Computed values

The point defect C_N in SrNbNO₂ (P4mm) (1 of 8 replaced) was studied in PBEsol (remark: doubtful), where its net spin moment of the cell equals 0.333 μB and its largest spin moment on one atom equals 0.099 μB.
A (112̄0)-oriented surface of CoCuO₃ (R3̄) (7.2 Å thick) was studied in PBEsol, where its surface energy equals 1.16 J/m2.
Within LDA, TiCo₂ (Pnma) is found to have a density of states within about 0.4 eV of the Fermi level of 1.049 states/eV per atom, a spin polarisation near the Fermi level of -9.70 % and a largest spin moment on one atom of 0.255 μB.
Within SCAN+rVV10, a (100)-oriented surface of Sr₄Sb₂O (I4mm) (7.4 Å thick) is found to have a work function of 3.18 eV.
Si₈C₂Sn₅Ge (Amm2) was studied in optB88-vdW (remark: doubtful: it includes the strain energy of another functional's geometry), where its energy of mixing from Si4CGe3 and Si4CSn3 in the Pmm2 structure equals 29.07 meV/atom.
Mn₃Al₃Si₂Ge (Fmm2) was studied in r²SCAN, where its formation energy equals -0.21 eV/atom.
Co₂Pt₂Cu₅ (Imm2) was studied in MACE-MPA-0 (machine-learned potential), where its volume equals 12.7 Å³/atom.
Within HSE06, the neutral point defect V_Zr in Sr₂ZrAlO₆ (Fm3̄m) (relative to the pure elements, supercell of 40 atoms) (remark: doubtful: it includes the strain energy of another functional's geometry) is found to have a formation energy of 20.27 eV.
Within rVV10, PdBiAs (P2₁3) (remark: doubtful: it includes the strain energy of another functional's geometry) is found to have a formation energy of -0.16 eV/atom.
Within PBEsol, Cu₄MnHgGe₂Te₈ (Amm2) is found to have a volume of 27.4 Å³/atom.
Within vdW-DF-cx, Cd3PCl3 (Pm) is found to have a calculated widest gap near the Fermi level of 1.232 eV and a calculated gap between filled and empty levels of 1.232 eV. As measured, Cd3PCl3 (phase not stated) has an optical gap of 2.7 eV (UV-visible absorption).
BaIn₂Te₄ (P4/nbm) was studied in HSE06, where its formation energy equals -0.95 eV/atom.
A (100)-oriented surface of MnFeSn₄ (I422) (9.7 Å thick) was studied in HISS, where its density of states within about 0.2 eV of the Fermi level equals 0.357 states/eV per atom, its spin polarisation near the Fermi level equals -13.41 % and its largest spin moment on one atom equals 4.207 μB.
InGa₄As₄Sb (Cm) was studied in PBEsol, where its lowest optical phonon at the zone centre (negative if imaginary) equals 50.52 cm⁻¹.
A (100)-oriented surface of Pb₂HgS₃ (C2/m) (12.0 Å thick) was studied in HSE06, where its calculated smallest direct gap equals 1.845 eV.
Within EV93, a (112̄0)-oriented surface of RbLi₂BiCl₆ (R3̄) (9.9 Å thick) (remark: doubtful: the cell's symmetry or starting geometry may have kept it from a lower structure) is found to have an electron affinity of 3.25 eV.
Within LDA, CrPd₆In (P4/mmm) is found to have a density of states within about 0.4 eV of the Fermi level of 0.932 states/eV per atom and a largest spin moment on one atom of 2.879 μB.
Within r²SCAN, Fe₃Ni (R3̄m) is found to have a net magnetic moment of 2.27 μB/atom.
The neutral point defect V_C (next to 3 Mo and 1 Si) in MoSi₂C₃ (P6₃mc) (relative to the pure elements, supercell of 48 atoms) was studied in AM05 (remark: doubtful: it includes the strain energy of another functional's geometry), where its formation energy equals 0.97 eV.
The neutral point defect Ga_Zn (site 1 of 2) in Zn₃GaO₄ (I4̄2m) (32-atom supercell) was studied in SOGGA, where its density of states within about 0.4 eV of the Fermi level equals 0.108 states/eV per atom.
Within HSE06, a (100)-oriented surface of Pb₄S₃Se (Pmmn) (10.5 Å thick) is found to have an electron affinity of 4.13 eV.
Ba₈Ca (I4/mmm) was studied in r²SCAN, where its formation energy equals 0.04 eV/atom.
Within LDA, TiNbMoAl₅ (P4/mmm) is found to have a density of states within about 0.4 eV of the Fermi level of 0.633 states/eV per atom.
A (112̄0)-oriented surface of PtCu₃ (R3̄m) (5.3 Å thick) was studied in r²SCAN, where its surface energy equals 1.87 J/m2.
A (110)-oriented surface of AuCu₂Zn (Pmm2) (4.3 Å thick) was studied in r²SCAN, where its calculated band gap equals 0.00 eV.
Within HSE06, the point defect W_Nb in NbPt₆In (P4/mmm) (1 of 4 replaced) is found to have a substitution energy of 2.52 eV.
The point defect Y_Mg in wolframite-type magnesium tungstate (1 of 4 replaced) was studied in TM, where its net spin moment of the cell equals 1 μB and its largest spin moment on one atom equals 0.521 μB.
Within r²SCAN, Hf₂CN₄ (P3̄m1) is found to have a calculated smallest direct gap of 3.081 eV.
Within HISS, RbGeF2Cl (P21/m) (remark: doubtful) is found to have a hole mass (harmonic mean over directions) of 1.113 m_e.
The (10-10) surface of Ta2MoN3 (P-62m) (13.4 Å film) was studied in HSEsol, where its work function equals 4.79 eV.
Na₃Tl₂Br₅ (C2/m) was studied in r2SCAN+SOC (remark: doubtful: it includes the strain energy of another functional's geometry), where its formation energy equals -1.50 eV/atom.
Within PBEsol, the (010) surface of ZrSSe (Pnma) (5.8 Å film) is found to have a surface energy of 0.95 J/m2.